Computed values

With DFT (LDA), we obtain for a (11-20)-oriented surface of Sn2Si3C2Ge3 (R3m, No. 160) (3.7 Å film) an electron affinity (EA) of 4.56 eV. With DFT-HSE06, we obtain for wurtzite AlP a calculated largest gap near E_F of 2.776 eV and a calculated HOMO-LUMO gap of 2.776 eV. Experiment gives AlP (F-43m) a band gap of 2.52 eV. With HSE06@PBE, we obtain for a sheet of WMoTe4 a calculated band-gap energy of 1.61 eV. Calculations on Al5InN6 (C2/m, No. 12) with DFT-HSE06 yield a calculated band-gap energy of 4.75 eV. Calculations on Bi2TaNb3Ge4Sb2 (I4mm, No. 107) with DFT-PBE yield a volume of 20.4 Å³/atom. With DFT-PBEsol, we obtain for FeB-type TiSi a volume of 14.5 Å³/atom. With rev-vdW-DF2, we obtain for CeNi2B2C (I4/mmm) (remark: doubtful: it includes the strain energy of another functional's geometry) a formation energy of -0.51 eV/atom. Calculations on In7Mo (Im-3m, No. 229) with PET-OMat-S (machine-learned potential) (remark: not the ground state; doubtful: the cell and its end members may not have kept one structure) yield an enthalpy of mixing ΔH_mix with respect to pure Im-3m molybdenum and Im-3m indium of 299.4 meV per atom. Calculations on a (100)-oriented surface of MoP2 (C2/m, No. 12) (7.4 Å film) with DFT-PBE yield a density of states N(E) averaged over approximately E_F ± 0.2 eV of 0.452 states/eV per atom. Calculations on a (010)-oriented surface of Rb2Pd3Se4 (Fddd, No. 70) (11.1 Å film) with DFT-PBEsol yield an E_surf of 0.77 J/m2. With DFT-r2SCAN, we obtain for a (010)-oriented surface of GaAl2As3 (Imm2, No. 44) (12.2 Å film) an E_surf of 0.88 J/m2. Calculations on a neutral nitrogen-site vacancy in ordered W0.5Mo0.5N (P63/mmc, No. 194) (32-atom cell, from the pure elements) with optB88-vdW (remark: doubtful: it includes the strain energy of another functional's geometry) yield an energy of formation of 1.28 eV. With DFT-r2SCAN, we obtain for Pt substituting for Co in Co (Fm-3m) (1 in 27) a density of states N(E) averaged over approximately E_F ± 0.4 eV of 0.779 states/eV per atom, a near-E_F spin polarization of -65.27 %, a net μ_spin per cell of 48.81 μB and a maximum local spin moment of 1.922 μB. With DFT-PBEsol, we obtain for a (100) film of HfSi (about 14 Å thick, with Sc for the outermost Hf) a density of states N(E) averaged over approximately E_F ± 0.2 eV of 0.437 states/eV per atom. With DFT-r2SCAN, we obtain for a titanium-on-zirconium substitution in ordered Hf0.5Zr0.5O2 (Cmmm, No. 65) (1 in 4) a unit-cell parameter a of 6.797 Å, a lattice parameter b of 6.809 Å, a length of lattice vector c of 3.197 Å, a mean distance between the dopant and its 6 nearest neighbours of 1.997 Å and a volume change per atom of -2.450 %. Calculations on a thin film exposing the (010) face of ordered WGe0.5Si1.5 (about 12 Å thick ({110} on the underlying tetragonal axes), with Pt for the outermost Ge) with DFT-PBEsol yield a density of states N(E) averaged over approximately E_F ± 0.2 eV of 0.471 states/eV per atom. With RPBE, we obtain for MnReSb8 (P1, No. 1) a density of states N(E) averaged over approximately E_F ± 0.4 eV of 0.517 states/eV per atom, a near-E_F spin polarization of -8.85 % and a maximum local spin moment of 3.341 μB. Calculations on NbMoWReS8 (Pmm2, No. 25) with r2SCAN+D3(BJ) yield a density of states N(E) averaged over approximately E_F ± 0.4 eV of 0.360 states/eV per atom and an energy of mixing ΔE_mix (reference states: NbW2ReS8 and NbMo2ReS8, both in space group Pmm2) of -0.520 meV per atom. With DFT (LDA), we obtain for a (10-10)-oriented surface of TiS (P63/mmc, No. 194) (13.8 Å film) a density of states N(E) averaged over approximately E_F ± 0.2 eV of 0.863 states/eV per atom. With DFT-r2SCAN, we obtain for a (10-10)-oriented surface of InSn (P63/mmc, No. 194) (4.0 Å film) an E_vac − E_F of 4.20 eV. Calculations on a (10-10)-oriented surface of C14 Mg2Y (5.2 Å film) with PET-OMat-S (machine-learned potential) yield an E_surf of 0.83 J/m2. With DFT (LDA), we obtain for Pd3Pt2NiSi2Ge (Pm, No. 6) (remark: doubtful: it includes the strain energy of another functional's geometry) a formation energy of -0.65 eV/atom. Calculations on BiSbSe2Te (R3m, No. 160) with PBE+D3(BJ) yield a calculated band-gap energy of 0.34 eV. In experiments on BiSbSe2Te (phase not stated), the band gap is 0.3 eV (single crystal, approximate, bulk gap of topological insulator). Calculations on an atomically thin sheet of TiMoS4 (Cm, No. 8) (1 layer) with PBE+D3(BJ) yield an average nearest-neighbor distance ⟨d_NN⟩ of 2.403 Å, a thickness t measured between outermost atomic centres of 3.091 Å, a unit-cell parameter a of 3.199 Å and a lattice parameter b of 5.634 Å.